Simulation summary

r²SCAN run on Ca2RhPtSn4 (Amm2) (remark: metallic, and in good metals electrons carry most of the heat) finished: bulk over shear modulus = 2.10, longitudinal sound speed = 3.92 km/s, transverse sound speed = 2.12 km/s, mean sound speed = 2.36 km/s, Debye temperature = 249 K, minimum lattice thermal conductivity = 0.57 W/(m K)
r²SCAN run on Sr2Pt4As3 (I-4m2) finished: unscreened plasma energy of free electrons = 3.12 eV, least unscreened plasma energy over polarisations = 1.67 eV, lowest plasmon = 13.77 eV, sunlight absorbed by an opaque piece = 50 %, daylight through a 10 nm film = 36 %, width of hyperbolic range = 0.07 eV
r²SCAN run on Ba2Pd2Ag (C2/c) finished: mean Bader basin volume (Ba) = 27.2 Å³, mean Bader basin volume (Pd) = 26.2 Å³, mean Bader basin volume (Ag) = 27.1 Å³
r²SCAN run on Ba2MgZn4Al3 (P-4m2) finished: bulk modulus = 48 GPa
r2SCAN+rVV10 run on C4H12Cl2CuN20 (P4nc) finished: mean Bader charge (Cu) = 1.17 e, mean Bader charge (C) = 1.69 e, mean Bader charge (N) = -0.62 e, mean Bader charge (H) = 0.50 e, mean Bader charge (Cl) = -0.75 e
r²SCAN run on PrSiP3 (Pna2_1) finished: volume = 22 Å³/atom
r²SCAN run on Ti6Sn5 (Immm) finished: mean Bader charge (Ti) = 0.91 e, mean Bader charge (Sn) = -1.09 e
r²SCAN run on MgTa3S6 (P6322) finished: electrons per atom (filled shells, Ta 5d) = 4.0, electrons per atom (filled shells, S 3p) = 4.6, band centre from the Fermi level (filled shells, S 3p) = -3.95 eV